DFT results

crystal  symmetry  functional  splitting of the top two valence bands [eV]
triclinic C₆H₁₀FNO₄  P-1  r²SCAN+rVV10  0.01
triclinic C₁₄H₁₆N₂O  P-1  r²SCAN+rVV10  0.14
monoclinic C₁₂H₁₄AgN₇O₃  C2/c  r²SCAN+rVV10  0.20
YCuS2  P21/c  r2SCAN meta-GGA  0.00
monoclinic TlCeAlS₄  P2₁/m  r²SCAN+rVV10  0.23
rhombohedral Na₆UO₆  R-3  r2SCAN meta-GGA  0.00
orthorhombic NaCuZr₂Se₅  Cmcm  r2SCAN meta-GGA  0.19
Cs3H2I3  P-1  r²SCAN+rVV10  0.01
tetragonal Cs₂RbHg₂Br₇  I4/mmm  r²SCAN+rVV10  0.00
Na2Pb2InBr7  Imm2  r²SCAN+rVV10  0.20
monoclinic Cs₃CeF₇  Cm  r2SCAN meta-GGA  0.00
C28H28N4O2S2  P-1  r²SCAN+rVV10  0.01
rhombohedral LiHoSe₂  R-3m  r2SCAN meta-GGA  0.00
K2Ti(O2)F4·H2O  P21/c  r2SCAN meta-GGA  0.00
monoclinic C₄H₇NO₆  P2₁/c  r²SCAN+rVV10  0.00
rhombohedral Rb₂Zn₃PdF₁₂  R-3m  r2SCAN meta-GGA  1.05